First-principles data

LiC5 (C2/m), spin-orbit: if heavy; DFT (r2SCAN); logarithmically averaged phonon energy ħω_log 84.8 meV; clean-limit London penetration depth (r2SCAN, with any spin-orbit correction) 38 nm; intrinsic coherence length ξ_0 (r²SCAN, SOC-corrected where applicable) 508 nm; r2SCAN Fermi-surface spread of the superconducting gap Δ_k, including any spin-orbit correction 12 %; electron–phonon coupling constant times mean square phonon energy (r2SCAN, including any spin–orbit correction) 6873 meV²
Zn7CoTe8 (Pmm2); Boltzmann equation in r²SCAN+rVV10; ⟨Γ/ω⟩ (phonon BTE, r2SCAN, 300 K) 0.98 %
CsPaO3 (#221); DFT (r2SCAN); D_calc 7.87 g/cm3; crystal binding energy relative to isolated atoms 6.41 eV per atom
Ba4Zn3Ga5 (#187); DFT (r2SCAN) (remark: the magnetic order is undecided); net spin moment 0.01 μB per atom